First-principles data

r²SCAN on HSE06 geometries gives the B_Si–Mg_Si complex in 4H-silicon carbide (4H polytype, charge -2, spin 1/2, on the quasi-cubic site of Si and the quasi-cubic site of Si, about C1 symmetry, nucleus: C with 1 B at 1.67 Å, 2 Si at 1.87 to 1.88 Å and 1 Mg at 2.20 Å, with the most spin) (remark: in a test radical the isotropic part was over 25% off the all-electron value) an isotropic ¹³C hyperfine coupling a of 100 MHz and an axial ¹³C hyperfine coupling b (A∥ = a + 2b) of 55.1 MHz.

DD-PBE0 on HSE06 geometries predicts that the B_C–O_C complex in cubic diamond (carbon) (charge -2, spin 1/2, about C1 symmetry, nucleus: C with 4 C at 1.47 to 1.55 Å, 1.47 Å from the atom with the most spin, the lower in isotropic coupling's size of 2 such) has an isotropic ¹³C hyperfine coupling a of -22.9 MHz, an axial ¹³C hyperfine coupling b (A∥ = a + 2b) of 0.98 MHz and a net spin on the atom (in its Voronoi cell) of -0.004 electrons.